Computed values

crystal, system, method, remark, "Zn 2p3/2 BE (vs. E_vac of the adsorbate-free surface, one-point calibration to experiment) [eV]"
"ZnO(0001) (wurtzite, hydroxylated, 5.6 bridging OH/nm²)", "surface Zn atom (bonded to H and 3 O; 1.1 Å below the adsorbate-free surface's top heavy atom) beside intact adsorbed SiH4, areal coverage of 0.92 per square nanometer", HSE06 ΔSCF on r2SCAN+rVV10 geometries, "its lab check passed, but had no case like this; the slab has an unscreened polarization field; the slab's own field lowers the top's lines by roughly 0.2 eV against the substrate's; its calibration, in a metal, may not carry over; at best metastable, as a reacted form is lower; a bond of the surface opens", 1024.29